First-principles data

Crystal, System, Theory, Remark, "E_sol (NH3 in, H2O out) [eV per N]", Magnitude of the doping-induced change in the vacuum-level step [eV]
unsupported 6-cation-layer ZrO2 (001) slab cleaved from the monoclinic P21/c phase, "2×1 cell, bare, doped with 2 N for O and 1 O vacancy per 54 Å² cell, dopants in the middle layers", r2SCAN on r2SCAN+rVV10 geometries, not checked against measurements; the doped film is only metastable, 3.185, 0.15